DFT-PBEsol gives FeCo3Zn4 [P4/mmm] a computed electronic band gap of 0.00 eV.
DFT-PBEsol predicts that Ru5Pt3 [C2/m] has a computed electronic band gap of 0.00 eV.
DFT-PBEsol predicts that Cs2CdPH [P2_1/m] has a computed electronic band gap of 1.57 eV.
DFT-HSE06 predicts that PdNb2Te6 [C2/m] (uniaxially strained by -4.5% along [010], zero transverse strain) has a computed electronic band gap of 0.00 eV.
SCAN predicts that AuAg2Sn2 [Pmma] has a computed electronic band gap of 0.00 eV.
DFT-HSE06 predicts that In2AlAs2Sb [P-3m1] (constrained to the In2AlP2Sb lattice) has a computed electronic band gap of 0.00 eV.
TPSSh gives C6F8O4 [P-1] (at 1.5 GPa) a computed electronic band gap of 3.94 eV.
DFT-HSE06 predicts that CrSiO3 [Pmma] (spin-parallel state) has a computed electronic band gap of 3.04 eV.